Simulation summary

We ran r2SCAN+rVV10 on the (0 0 1) SrSi7N10 surface in #7 (remark: may be polar) and found that its surface energy is 2.65 J/m².
When the (1 0 0) LiY2AlO surface in #123 is calculated with r2SCAN, the surface energy is 1.21 J/m².
When the (11-20) La2MgGeO6 surface in #148 is calculated with r2SCAN, the surface energy is 1.23 J/m².
We ran r2SCAN on the (001) surface of La2Ni2Ge in Immm (no spin) and found that its surface energy is 0.89 J/m².
We ran r2SCAN on the (1 1 0) Sc4Rh7Ge6 surface in #229 and found that its surface energy is 1.84 J/m².
When the (11-20) surface of LiSnS2 in R-3m is calculated with r2SCAN+rVV10, the surface energy is 0.35 J/m².
When the (01-18) MnCo2Ga4 surface in #166 is calculated with r2SCAN, the surface energy is 1.53 J/m².
We ran r2SCAN on the (001) surface of C54 TiGe2 in Fddd and found that its surface energy is 1.65 J/m².
We ran r2SCAN on the (0001) Er3Co2Ga4 surface in #174 and found that its surface energy is 1.46 J/m².
When the (121) surface of YRuO3 in Pnma is calculated with r2SCAN, the surface energy is 1.59 J/m².
We ran r2SCAN on the (1 0 0) NaSbF6 surface in #225 and found that its surface energy is 0.12 J/m².
We ran r2SCAN on the (20-21) surface of CaPt3Al2 in P6/mmm and found that its surface energy is 1.48 J/m².
We ran r2SCAN+rVV10 on the (2 2 -1) Cs2TeSe4 surface in #12 and found that its surface energy is 0.29 J/m².
We ran r2SCAN on the (1 0 0) HfGe2O6 surface in #15 and found that its surface energy is 0.89 J/m².
We ran r2SCAN on the (3 2 1) KBr surface in #221 and found that its surface energy is 0.19 J/m².
We ran PBEsol on the (1 0 1) TiV5 surface in #12 and found that its surface energy is 2.48 J/m².
When the (0001) Fe6CoGe surface in #160 is calculated with r2SCAN, the surface energy is 2.06 J/m².
We ran r2SCAN on the (211) surface of Fe13Pt3 in Amm2 and found that its surface energy is 2.31 J/m².
We ran r2SCAN+U on the (110) surface of In3CrF6 in Pnnm and found that its surface energy is 0.17 J/m².
When the (0 0 1) La2NiGa surface in #38 (nonmagnetic calculation) is calculated with r2SCAN+rVV10, the surface energy is 0.92 J/m².
We ran r2SCAN on the (10-10) V2OsC surface in #194 and found that its surface energy is 2.68 J/m².
We ran r2SCAN on the (210) surface of Mo2MnB2 in P4/mbm and found that its surface energy is 3.23 J/m².
We ran r2SCAN on the (0 2 1) BaCo5P3 surface in #63 and found that its surface energy is 1.45 J/m².
When the (1 3 0) CsLaCdTe3 surface in #63 is calculated with r2SCAN, the surface energy is 0.26 J/m².
We ran r2SCAN on the (01-15) surface of Mg2CoCr3S8 in R-3m and found that its surface energy is 0.95 J/m².
We ran r2SCAN on the (1 0 0) Ti3Zn3C surface in #227 and found that its surface energy is 2.27 J/m².
When the (0 0 1) SrV2O6 surface in #62 is calculated with r2SCAN+U, the surface energy is 0.54 J/m².
When the (001) surface of Ag2SiS3 in P21/c is calculated with r2SCAN (remark: may be polar), the surface energy is 0.65 J/m².
When the (11-20) surface of KSnSb in P63mc is calculated with r2SCAN, the surface energy is 0.45 J/m².
When the (1 1 1) Zr3S4 surface in #65 is calculated with r2SCAN, the surface energy is 0.78 J/m².
We ran r2SCAN on the (1 1 1) FeBeB surface in #63 and found that its surface energy is 2.15 J/m².
When the (210) surface of TiCoBi in F-43m (no spin) is calculated with r2SCAN, the surface energy is 1.72 J/m².